DFT (r2SCAN) predicts that an O atom (bonded to 2 In and 2 Zn; 3.97 Å from the defect) at interstitial H (charge -1; as H on metal; nearest metals Zn at 1.8 Å, Zn at 1.9 Å, In at 2.1 Å, Zn at 2.9 Å and Zn at 3.0 Å) in amorphous In-Zn oxide (In:Zn = 1:3) (remark: not checked against measurements; a learned potential made the glass; usually not the lowest form at this charge; without the cell's charged background, about 0.2 eV higher per unit of positive charge; with the core hole its sign may differ) has an O 1s XPS binding energy shift (initial-state approximation) referenced to the mean of all O sites in the defect-free film of -0.11 eV and an initial-state O 1s core-level binding energy shift relative to the same atom in the defect-free structure of -0.06 eV.
DD-RSH-CAM predicts that an In_{Si} center in alpha-Si3N4 (Wyckoff position 6c, coordinated by 4 N at an average distance of 1.74 Å) (remark: a charge may not be stable; this method missed its lab check on levels) has an E_ZPL (electron capture, initial charge 0) of 5.93 eV, a lattice reorganization energy λ (e⁻ capture, initial q = 0) of 1.08 eV, a mean energy of the phonons coupled to electron capture by a center of charge 0 of 86 meV, a lower bound on the Huang–Rhys factor S for electron capture in charge state 0 of 12.6, a classical barrier for nonradiative electron capture in the 0 charge state of 5.45 eV and a peak emission energy E_em for electron capture at charge 0 (if radiative) of 4.85 eV.
DFT (r2SCAN) gives SiO2 [P3121, trigonal] (trigonal α-quartz lattice, 1D strain along the (0001) plane normal, transverse lattice vectors frozen) a stiffness of the softest long-wavelength acoustic mode at a tensile strain of 39% of 46.9 GPa.
scalar-relativistic r2SCAN gives a neutral Sb atom interacting with a neutral I atom in vacuum (lowest-energy state found, classical scattering from the repulsive branch, I incident on Sb at rest, as a function of laboratory energy) (remark: not checked against measurements) a nuclear stopping cross section at 204 eV of 611 eV Å², a nuclear stopping cross section at 613 eV of 1160 eV Å², a nuclear stopping cross section at 2042 eV of 2190 eV Å² and a nuclear stopping cross section at 6127 eV of 3490 eV Å².
transition-state theory on rev-vdW-DF2//r2SCAN+rVV10 gives the reaction Ru(tmm)(CO)3 → Ru(tmm)(CO)2* + CO (Ru(tmm)(CO)3 = tricarbonyl(trimethylenemethane)ruthenium) at a full inhibitor layer of aniline (bound by aniline + OH* → C6H6N* + H2O; 4.2 per nm²) on amorphous HfO2 with 6.7 OH per 100 Å² of surface (in-plane cell area 1.19 nm², pressure of the gas 10 Pa) (remark: not checked against measurements; a surface atom is drawn up, over an unknown barrier; from a constrained structure, not a true saddle; one patch of a glass that a learned potential made; with estimated vibrations) a k_B T² d ln k/dT for the reaction from the adsorbed state at 250 °C of 3.53 eV, a log10 of the first-order rate constant for reaction of the adsorbed species, in s⁻¹, at 250 °C of -20.8 and a log10 of the reaction probability at 250 °C of -35.3.
RPBE//r2SCAN+rVV10 predicts that the reaction Al* + 3 F* + 3 SiI4(g) → Al vacancy + AlI3(g) + 3 SiFI3(g) at a top Al atom (originally bonded to 3 O and 3 F) on fluorinated α-Al2O3 (0001) surface with an F coverage of 15.3 nm⁻² (periodic surface cell, 1.37 nm² in area) (remark: r2SCAN+rVV10 missed its lab check on which materials etch) has an overall reaction energy, normalized per atom removed of 1.83 eV.
hybrid DFT (HSE06) gives an O vacancy near the interface of HfO2/SiO2 on Si0.5Ge0.5(001) strained to Si (0.1 Å into the amorphous SiO2 from interface 1, the upper (001) face of Si0.5Ge0.5 against SiO2, at a site bonded to 2 Si) (remark: one site in one model; one charge is only metastable; this method missed its lab check) a (0/-1) charge transition level above the VBM of Si0.5Ge0.5 of 2.74 eV, an E_C − E_t (0/-1, Si0.5Ge0.5) of -2.01 eV, a 0/-1 trap level above the valence band edge of amorphous SiO2 of 7.23 eV, a separation between the amorphous SiO2 conduction-band edge and the 0/-1 trap level, E_C − E_t of 0.25 eV, a 0/-1 trap level above the valence band edge of amorphous HfO2 of 6.45 eV and a separation between the amorphous HfO2 conduction-band edge and the 0/-1 trap level, E_C − E_t of -0.89 eV.
DFT (r2SCAN) gives a Hg_{In} center in c-In2O3 (charge-state-specific ground-state geometry) (remark: not checked against measurements) a trap level E_t − E_v (+/0) of 0.37 eV, a pressure coefficient of the (+1/0) transition level relative to the valence band maximum of 5 meV/GPa and a linear pressure coefficient of E_CBM − ε(+1/0) of 29 meV/GPa.
DFT (r2SCAN) predicts that an In atom (bonded to 5 O; 3.89 Å from the defect) at an O vacancy holding two H (charge +2; as one H on metal and a hydroxyl; the missing O was bonded to 3 In and 1 Ga; nearest metals In at 2.2 Å, In at 2.2 Å, In at 2.3 Å, Ga at 2.4 Å and In at 3.1 Å) in amorphous In-Ga-Zn-O (In:Ga:Zn = 4:1:1) (remark: such values missed their lab check, which had only other elements; a learned potential made the glass) has a ¹¹⁵In quadrupolar coupling constant C_Q of -111 MHz and a quadrupolar asymmetry parameter η_Q of 0.35.
a collision-limit estimate on CCSD(T)//PBE0-D3(BJ) predicts that the gas-phase reaction Ag(MeCp) → Ag + MeCp (remark: not checked against measurements) has a log10(k∞,max/s⁻¹) at 200 °C of 0.0, a log10(k∞,max/s⁻¹) at 300 °C of 2.9 and a log10(k∞,max/s⁻¹) at 400 °C of 4.9.
CCSD(T)//ωB97X-D3(BJ) gives the gas-phase dissociative electron attachment e⁻ + GaMe2(NCO) → GaMe2 + NCO⁻ (remark: not checked against measurements) a thermochemical threshold E_th(0 K) of 1.20 eV.
rev-vdW-DF2//r2SCAN+rVV10 predicts that the reaction OH(surface) + 1/2 Cl2(g) → Cl(surface) + 1/2 O2(g) + 1/2 H2(g) on hydroxylated wurtzite ZnO(0001), with 5.6 bridging OH per nm², after replacing 5.5 OH per nm² by Cl (1.08 nm² cell) (remark: not checked against measurements; the polar slab has an unscreened field) has an avg. reaction energy, zero to current coverage of 0.67 eV.
RPBE//rev-vdW-DF2 predicts that the elementary step SiCl2N(C(CH3)(NCH3))(CH3)* → SiClN(C(CH3)(NCH3))(CH3)* + Cl* on NiSi(111) with mixed Ni/Si termination has an energy barrier for the surface reaction from the adsorbed initial state of 0.14 eV.
DFT (r2SCAN) gives a V_{Al} center in OsAl [Pm-3m, cubic] (remark: not checked against measurements; its lowest form is Os vacancy plus Os on Al's site; uses lower magnetic states in which it wasn't relaxed) a migration volume of 0.3 Å^3, a Vineyard attempt frequency of 45 THz and a modulus of the transition state's imaginary vibrational frequency of 2.3 THz.
rev-vdW-DF2 gives substitutional O on the N site (O_N) in freestanding monolayer h-BN (remark: the electrons may not be bound; the conduction band edge is a weakly bound state; such values missed their lab check) a trap depth E_c − E_t (0/−) of -0.55 eV.
DFT (r2SCAN) predicts that H_i defect in amorphous In-Ga-Zn oxide, cation ratio In:Ga:Zn = 1:3:2 (q = -1, H–Ga = 1.59 Å, H–Zn = 1.76 Å, nearest O at 2.58 Å from H) (remark: a learned potential made the glass; this method's wavenumbers just missed their lab check) has a frequency of the highest harmonic H mode of 1784 cm⁻¹ and a H Bader charge of -0.41 e.
DFT-PBEsol predicts that Ca-doped rocksalt Al0.67Sc0.33N with 6.25% cation substitution and charge-compensating vacancies on 2.08% of the nitrogen sites (σ = 0, single SQS configuration, Al29Sc16Ca3N47) (remark: the same calculation in r2SCAN+rVV10 missed its lab check) has a relative energy with respect to the wurtzite phase of 29.8 meV per formula unit.
ωB97M-V//r2SCAN+rVV10 with a CCSD(T) cluster correction gives the reaction Si2H6(g) + H* → SiH3* + SiH4(g) (exchange with a surface group; the molecule's Si atom gives one of its own H atoms to the leaving group, and takes the surface's) at a surface Si atom that is rebonded to a step on hydrogen-covered silicon (001)-2×1 surface containing rebonded SB steps (slab model with a 4.73 nm² lateral cell) (remark: not checked against measurements) an activation energy with respect to the adsorbed reactant of 2.03 eV, a transition state energy with respect to the isolated reactants of 1.50 eV, an activation energy of the reverse reaction starting from the adsorbed products of 2.11 eV and a max(E_j − E_i) over all states i and later states j of the reaction path, including the desorbed state of 2.03 eV.
DFT-PBEsol predicts that non-polar orthorhombic (Pbcn) HfO2 with Ce on 12.5% of the cation sites (stress-free, one quasi-random Hf28Ce4O64 cell) (remark: not checked against measurements) has a calculated bandgap energy (counting any defect levels) of 2.12 eV.
scalar-relativistic LDA gives a neutral Rh atom interacting with a neutral Ba atom in vacuum (lowest-lying state found, measured from the free-atom dissociation limit) (remark: not checked against measurements) an interaction energy at a separation of 1.4 Å of 33.83 eV, an interaction energy at a separation of 1.5 Å of 18.43 eV, an interaction energy at a separation of 1.6 Å of 8.658 eV, an interaction energy at a separation of 1.8 Å of -1.237 eV, an interaction energy at a separation of 2 Å of -4.601 eV and an interaction energy at a separation of 2.2 Å of -5.249 eV.
HISS + one-dimensional multiphonon theory with HSE06 coupling predicts that a vacancy of O in HfZrO4 [Pc] (on the O site with 2 Hf + 2 Zr neighbours at a mean 2.19 Å, net spin 1 μB at charge +1 and 0 μB at charge 0, in a metastable form at charge +1) (remark: other routes probably dominate; such values missed their lab check badly, and real capture can be far faster) has an electron trapping cross-section at 300 K, direct multiphonon mechanism, trap charge +1 before capture of 8.1e-17 cm².
a collision-limit estimate on PBE0-D3(BJ) with Lindemann falloff predicts that the gas-phase reaction SiBr3Cl → SiBr3 + Cl (remark: not checked against measurements) has a lg(k_upper / s⁻¹) at 300 °C, 100 Pa of N2 of -22.1.
RPBE ΔSCF on r2SCAN+rVV10 geometries gives a surface Mo atom (bonded to H, O and 10 Mo; 1.1 Å below the adsorbate-free surface's top heavy atom) beside intact adsorbed SiHMe3 on Mo(110), with half a layer of O in threefold hollows (2×1) (coverage 0.89 per nm²) (remark: its lab check passed, but had no case like this; at best metastable, as a reacted form is lower) a Mo 3d5/2 core-level binding energy relative to E_F (calibrated against one experimental peak) of 228.04 eV and a ΔBE(Mo 3d5/2) vs. the substrate peak of 0.14 eV.
DFT (r2SCAN) gives YOsB4 [Pbam, orthorhombic] (unit cell chosen so that c < a < b) a lattice parameter along the a axis of 5.957 angstrom, a unit cell dimension b of 11.528 angstrom and a cell length c of 3.565 angstrom.
LAK on r2SCAN geometries gives an O atom (bonded to 3 Ga; 3.22 Å from the defect) at interstitial H (charge -1; as a hydroxyl; nearest metals In at 2.6 Å, Zn at 2.6 Å, Ga at 3.0 Å, Ga at 3.0 Å and Ga at 3.1 Å) in amorphous InGaZnO4 of low density (5.24 g/cm³) (remark: such values missed their lab check; a learned potential made the glass; metals trap two of the electrons, and in HSE06 such forms are almost never as stable as charge +1; the sign means little, as η is near 1) an electric quadrupole coupling constant C_Q of the O-17 nucleus of 3.44 MHz.
harmonic transition-state theory on rev-vdW-DF2 predicts that H scission step BH2OC(CH3)(CHC(CH3)(O))* → BHOC(CH3)(CHC(CH3)(O))* + H* on the (0001) facet of Ru (remark: this method missed its lab check on barriers) has a log10 k_b (s⁻¹ per site, unit coverages) at 300 °C of 10.3 and a log10 γ at 300 °C, γ = reaction probability per gas-surface collision of 0.0.
HSE06 on r2SCAN+rVV10 geometries gives wurtzite GaN with Mg on 25% of the cation sites and Hf on 25% of the cation sites (stress-free, one quasi-random Ga24Mg12Hf12N48 cell, uniform polarization reversal through the layered hexagonal structure) (remark: not checked against measurements) a barrier height for polarization switching of 121.8 meV per formula unit.
r2SCAN+rVV10 gives the etch step (*NH)2(*O)Si(OH) + HF(g) + HF(g) → (*NH)2(*O)SiF + HF(g) + H2O(g) (HF replacing OH, with a second HF as the proton's relay) on amorphous Si2N2O with surface concentrations [NH2] = 1.7 nm⁻², [OH] = 3.4 nm⁻² and [NH] = 3.4 nm⁻² (at the Si atom initially bonded to two O (1.62, 1.66 Å) and two N (1.70, 1.73 Å), 1.62 Å bond cleaved, 1.18 nm² surface cell) (remark: its edge-sharing tetrahedra may be unusually reactive; one patch of a glass that a learned potential made; one site of one small amorphous model; the surface is metastable, as it has a lower form) an E_HOMO − E_vac of the slab (after the step, any gaseous product desorbed) of -5.53 eV, a bottom of the slab's unoccupied states relative to vacuum at the end of the step, with any evolved gas removed of -1.09 eV and a change in outward dipole moment per cell after the reaction step and removal of any gaseous product, relative to the surface before the step of 0.04 e Å.
r2SCAN+rVV10 predicts that wurtzite AlN with Zn on 16.7% of the cation sites and Zr on 16.7% of the cation sites ((0001) film at +3% biaxial strain, one quasi-random Al32Zn8Zr8N48 cell) has a cell volume normalized per cation site of 23.39 Å^3, a lattice constant ratio (c/a) of 1.480, an average internal parameter u of 0.4013 and a half the trace of the in-plane stress tensor (tensile positive) of 9.2 GPa.
rev-vdW-DF2//PBE0-D3(BJ) gives the gas-phase reaction Ti(CH3CH(CH3)O)4 → TiH(CH3CH(CH3)O)3 + CH3C(CH3)O (remark: not checked against measurements) a reaction enthalpy Δ_rH at T = 298 K of 190.8 kJ mol⁻¹.
r2SCAN-D4/SMD//B3LYP-D4 gives the aqueous cleavage of the Si-O bond of Si(OSiH3)F2-OSiH3 (a cluster model of SiO2) by HF with HCl (3 further explicit waters, etchant at 1 mol/L, its parts already together, associative path) (remark: this method missed its lab check; the change with temperature is unreliable) a lg(k/s⁻¹) per bond from Eyring theory at 80 °C and c(preassociated etchant) = 1 mol/L of 4.2.
r2SCAN on r2SCAN+rVV10 geometries predicts that the reaction Si-C + NH3 → Si-NH2 + H-C of one molecule with one Si-C bond in hydrogenated amorphous silicon carbonitride (SiCN:H) with 39% H (modelled as Si36N22C28H54) (at one 1.92 Å bond picked for a low transition state, with the attacked Si bonded to 2 N and 2 C, and the leaving C to 1 H and 3 Si at angles of 93°, 102° and 146° to the bond) (remark: barely checked against measurements; the glass is a bond-switching model; probably about 0.2 eV too low, to judge by coupled cluster on molecules) has an energy of the transition state with respect to the separated reactants (free molecule and glass) of 1.00 eV and an activation energy E_a from the lowest-energy pre-reaction state at the bond of 1.26 eV.